Simulation summary

CuPo2Rb2 (space group Ibam, no. 72), biaxial ε∥ = +1%, (001) plane; DFT (r2SCAN); longest Po bond length in the first coordination shell: 2.715 angstrom; (001) out-of-plane strain: -0.543 %
CsPo (space group Pbam, no. 55), biaxial ε∥ = +1%, (001) plane; hybrid DFT (HSE06); longest Po bond length in the first coordination shell: 2.977 angstrom; (001) out-of-plane strain: -0.512 %